Computed values

PBE+D3(BJ) run on Mo3S6Se2W in Cm finished: theoretical max. energy gap near E_F = 0.730 eV, theoretical E_gap (HOMO-LUMO) = 0.730 eV
PW91 run on B1 strontium monosulfide finished: theoretical max. energy gap near E_F = 2.520 eV, theoretical E_gap (HOMO-LUMO) = 2.520 eV; vs experimental value: band gap = 4.1 eV (298 K)
mBJ run on Zn2SeTe in Pm finished: theoretical max. energy gap near E_F = 2.317 eV, theoretical E_gap (HOMO-LUMO) = 2.317 eV; vs experimental value: ZnSe0.5Te0.5 (alloy, F-43m): band gap = 2.3 eV
HSE06@PBE run on PtS2Se2Sn in Pm finished: theoretical max. energy gap near E_F = 1.230 eV, theoretical E_gap (HOMO-LUMO) = 1.230 eV